Computed values

According to r2SCAN+rVV10, La2RhAs (R-3m) has a heat of formation of -1.1 eV/atom.

At the r2SCAN level, Pd3In (P63/mmc) shows a net spin moment of 0.0 μ_B/atom.

According to PBEsol, CuSi4P3 (Pmm2) has an average linear CTE at 300 K from full quasi-harmonic PBEsol calculations of 4.2 ppm/K and a fraction of the positive thermal expansion canceled by negative-Grüneisen modes at 300 K (PBEsol) of 20 %.

At the optB86b-vdW level, Ga2SnCl8 (C2/m) shows a cell volume per atom of 28 Å3/atom.